Computed values

formula	space group	system	functional	remark	result
FeCuBr2I2	P1	-	HSE06	-	E_f -0.66 eV atom⁻¹
Fe3CoPtNi	P4mm	-	EAM (force field)	doubtful: it relaxed to a cell whose proportions differ from the given one's by over 8%	bulk modulus B0 194 GPa
Zr3HfSb2As2	P3m1	-	HSE06	-	E_f -1.11 eV atom⁻¹
NiBiNO	P4/nmm	at 3 GPa	PBEsol	-	average DOS within approximately ±0.2 eV of the Fermi level 0.253 states/eV per atom
PdEuGe3	I4mm	-	PBEsol	-	magnetic moment per atom 1.35 μ_B/atom
GaAgAu4	Cmmm	lattice fixed to that of Au4CuGa	r2SCAN+rVV10	-	average DOS within approximately ±0.2 eV of the Fermi level 0.296 states/eV per atom
Pt7Cr	I4/mmm	+3% uniaxial deformation along [001], cell otherwise fixed	PBEsol	doubtful	strain energy 14.69 meV atom⁻¹
MgSn3C4N8	R-3m	-	PBEsol	-	average electron effective mass 0.56 m_0
MnNi5	Imm2	-	PBEsol+DMFT	not the ground state	highest long-lived on-site d-electron moment in the paramagnetic (PM) phase 3.346 μB; largest equal-time local magnetic moment of any d shell 3.549 μB
Co5Ti	F-43m	+1.5% equibiaxial strain in (001)	PBEsol	doubtful	average volume per atom 11.5 A^3/atom
KTlBr2	R-3m	on the lattice of KTlI2	HSE06	-	calculated lowest direct band-gap energy E_dir 4.273 eV; arithmetic mean of the Voigt and Reuss shear moduli 4.17 GPa; Young's modulus (Voigt–Reuss–Hill average) 9.96 GPa; second-order elastic constant C11 11.48 GPa; second-order elastic constant C12 2.66 GPa; second-order elastic constant C13 2.00 GPa
CuK2Rb3AsP	R-3m	ordered R-3m structure with 100% unlike-atom pairs	r2SCAN	-	average volume per atom 31.8 A^3/atom
FeZn5	Cmmm	-	PET-OMat-S (machine-learned potential)	-	frequency of the lowest Γ-point optical mode (negative values denote imaginary frequencies) 103.4 cm⁻¹
β-germanium nitride	P63/m	-	DD-r2SCANH	-	calculated bandgap energy 4.39 eV
Co6Hf2C	Fm-3m	magnetic ordering: ferromagnetic	PBEsol	-	length of lattice vector a 7.397 Å; ρ_calc 11.86 g/cm³; avg. NN distance rNN 2.048 Å
TaPbNO2	P4mm	-	HSE06	-	E_f -1.58 eV atom⁻¹